compound; system; theory; remark; initial-state Zn 1s core-level binding energy shift relative to the Zn average in the defect-free film [eV]; initial-state zinc 1s core-electron binding energy minus that of the same atom without the defect [eV]
amorphous In-Ga-Zn-O (In:Ga:Zn = 2:1:2); "Zn atom (bonded to 5 O; to 4 O without the defect; 3.91 Å from the defect) at interstitial H (charge -1; as H on metal; nearest metals Ga at 1.7 Å, In at 1.8 Å, Zn at 3.0 Å, In at 3.0 Å and Zn at 3.1 Å)"; r²SCAN; "not checked against measurements; a learned potential made the glass; usually not the lowest form at this charge; includes a lasting rearrangement of the glass; without the cell's charged background, about 0.2 eV higher per unit of positive charge; with the core hole its sign may differ"; -0.14; -0.34
amorphous Ga-Zn oxide (Ga:Zn = 2:1); "Zn atom (bonded to 4 O; 3.38 Å from the defect) at an O vacancy with two H 3.4 and 5.8 Å away (charge +2; as one H on metal and a hydroxyl; the missing O was bonded to 2 Ga and 1 Zn; the metals nearest to the vacant site are Ga at 1.7 Å, Ga at 2.0 Å, Zn at 2.2 Å, Ga at 3.3 Å and Zn at 3.4 Å)"; r²SCAN; "not checked against measurements; a learned potential made the glass; includes a lasting rearrangement of the glass; without the cell's charged background, about 0.2 eV higher per unit of positive charge; with the core hole its sign may differ"; -0.26; -0.02
In-Zn-O in the amorphous phase (In:Zn at. ratio 1:3); "Zn atom (bonded to 5 O; 2.45 Å from the defect) at two interstitial H from a split H2 (charge 0; as one H on metal and a hydroxyl; the metals nearest to either H are Zn at 1.6 Å, Zn at 1.7 Å, Zn at 2.5 Å, Zn at 2.5 Å and In at 2.7 Å)"; r²SCAN; "not checked against measurements; a learned potential made the glass; includes a lasting rearrangement of the glass; with the core hole its sign may differ"; -0.46; 0.03
amorphous Ga-Zn oxide (Ga:Zn = 1:5); "Zn atom (bonded to 4 O; 2.07 Å from the defect) at an O vacancy (charge +2; the missing O was bonded to 1 Ga and 3 Zn; nearest metals Zn at 1.8 Å, Zn at 2.1 Å, Zn at 2.3 Å, Ga at 2.5 Å and Zn at 3.2 Å)"; r²SCAN; "not checked against measurements; a learned potential made the glass; without the cell's charged background, about 0.2 eV higher per unit of positive charge; with the core hole its sign may differ"; 0.28; 0.28
amorphous In-Ga-Zn oxide (In:Ga:Zn = 2:3:1); "Zn atom (bonded to 5 O; 3.80 Å from the defect) at an O vacancy holding two H (charge 0; as two H on metals; the missing O was bonded to 1 In and 2 Ga; nearest metals Ga at 2.0 Å, In at 2.1 Å, Ga at 2.5 Å, In at 3.0 Å and Ga at 3.4 Å)"; r²SCAN; "not checked against measurements; a learned potential made the glass; with the core hole its sign may differ"; -0.69; -0.08
amorphous In-Ga-Zn-O (In:Ga:Zn = 1:3:6); "Zn atom (bonded to 4 O; to 5 O without the defect; 2.81 Å from the defect) at interstitial H (charge +1; as a hydroxyl; nearest metals Ga at 2.4 Å, Ga at 2.5 Å, Zn at 2.8 Å, In at 3.4 Å and Zn at 3.5 Å)"; r²SCAN; "not checked against measurements; a learned potential made the glass; without the cell's charged background, about 0.2 eV higher per unit of positive charge; with the core hole its sign may differ"; -0.07; 0.26
amorphous In-Ga-Zn oxide (In:Ga:Zn = 10:1:1); "Zn atom (bonded to 5 O; 3.07 Å from the defect) at interstitial H (charge +1; as a hydroxyl; nearest metals In at 2.7 Å, In at 2.7 Å, In at 2.9 Å, Zn at 3.1 Å and In at 3.1 Å)"; r²SCAN; "not checked against measurements; a learned potential made the glass; without the cell's charged background, about 0.2 eV higher per unit of positive charge; with the core hole its sign may differ"; -0.21; 0.05
amorphous In-Ga-Zn-O (In:Ga:Zn = 2:1:3); "Zn atom (bonded to 4 O; 2.70 Å from the defect) at an O vacancy holding two H (charge 0; as two H on metals; the missing O was bonded to 3 In and 1 Zn; nearest metals In at 2.0 Å, In at 2.1 Å, Zn at 2.5 Å, In at 2.6 Å and Zn at 3.2 Å)"; r²SCAN; "not checked against measurements; a learned potential made the glass; with the core hole its sign may differ"; 0.26; 0.00
amorphous In-Zn oxide (In:Zn = 1:5); "Zn atom (bonded to 5 O; 3.92 Å from the defect) at an O vacancy holding two H (charge 0; as two H on metals; the missing O was bonded to 2 In and 2 Zn; nearest metals Zn at 1.9 Å, In at 2.2 Å, In at 2.5 Å, Zn at 2.7 Å and Zn at 3.6 Å)"; r²SCAN; "not checked against measurements; a learned potential made the glass; with the core hole its sign may differ"; -0.29; -0.02
amorphous In-Ga-Zn oxide (In:Ga:Zn = 1:3:2); "Zn atom (bonded to 5 O; 2.88 Å from the defect) at interstitial H (charge +1; as a hydroxyl; nearest metals Zn at 2.3 Å, In at 2.6 Å, Ga at 2.8 Å, Zn at 2.9 Å and Ga at 2.9 Å)"; r²SCAN; "not checked against measurements; a learned potential made the glass; includes a lasting rearrangement of the glass; without the cell's charged background, about 0.2 eV higher per unit of positive charge; with the core hole its sign may differ"; -0.68; -0.05
In-Zn-O in the amorphous phase (In:Zn at. ratio 1:2); "Zn atom (bonded to 4 O and 1 H; to 5 O without the defect; 1.97 Å from the defect) at an O vacancy holding one H (charge +1; as H on metal; the missing O was bonded to 1 In and 3 Zn; nearest metals Zn at 1.7 Å, In at 1.9 Å, Zn at 2.2 Å, Zn at 2.7 Å and In at 3.3 Å)"; r²SCAN; "not checked against measurements; a learned potential made the glass; without the cell's charged background, about 0.2 eV higher per unit of positive charge; with the core hole its sign may differ"; 0.53; 0.38
amorphous In-Ga-Zn oxide (In:Ga:Zn = 1:1:2); "Zn atom (bonded to 4 O; 3.77 Å from the defect) at an O vacancy (charge +2; the missing O was bonded to 2 In, 1 Ga and 1 Zn; nearest metals In at 2.3 Å, Zn at 2.5 Å, Ga at 2.8 Å, In at 2.8 Å and Ga at 3.0 Å)"; r²SCAN; "not checked against measurements; a learned potential made the glass; without the cell's charged background, about 0.2 eV higher per unit of positive charge; with the core hole its sign may differ"; -0.12; -0.08
Ga-Zn-O in the amorphous phase (Ga:Zn at. ratio 1:1); "Zn atom (bonded to 4 O; 2.28 Å from the defect) at interstitial H (charge -1; as a hydroxyl; nearest metals Zn at 2.3 Å, Zn at 2.5 Å, Zn at 2.6 Å, Zn at 2.6 Å and Ga at 2.8 Å)"; r²SCAN; "not checked against measurements; a learned potential made the glass; metals trap two of the electrons; without the cell's charged background, about 0.2 eV higher per unit of positive charge; with the core hole its sign may differ"; 0.01; -0.39
Ga-Zn-O in the amorphous phase (Ga:Zn at. ratio 1:2); "Zn atom (bonded to 4 O; 3.92 Å from the defect) at an O vacancy (charge 0; the missing O was bonded to 1 Ga and 3 Zn; nearest metals Zn at 1.4 Å, Ga at 1.7 Å, Zn at 2.5 Å, Zn at 2.7 Å and Zn at 2.8 Å)"; r²SCAN; "not checked against measurements; a learned potential made the glass; with the core hole its sign may differ"; 0.20; 0.11
In-Zn-O in the amorphous phase (In:Zn at. ratio 2:1); "Zn atom (bonded to 4 O; 3.56 Å from the defect) at an O vacancy (charge 0; the missing O was bonded to 2 In and 1 Zn; nearest metals In at 1.5 Å, In at 1.9 Å, Zn at 2.1 Å, Zn at 3.6 Å and In at 3.6 Å)"; r²SCAN; "not checked against measurements; a learned potential made the glass; includes a lasting rearrangement of the glass; with the core hole its sign may differ"; -0.06; -0.17
amorphous In-Ga-Zn-O (In:Ga:Zn = 5:1:6); "Zn atom (bonded to 4 O; 3.85 Å from the defect) at interstitial H (charge -1; as a hydroxyl; nearest metals Zn at 2.3 Å, Zn at 2.4 Å, Zn at 2.5 Å, In at 2.9 Å and Zn at 2.9 Å)"; r²SCAN; "not checked against measurements; a learned potential made the glass; it may ionize in a larger cell; metals trap two of the electrons, and in HSE06 such forms are almost never as stable as charge +1; includes a lasting rearrangement of the glass; without the cell's charged background, about 0.2 eV higher per unit of positive charge; with the core hole its sign may differ"; 0.02; -0.04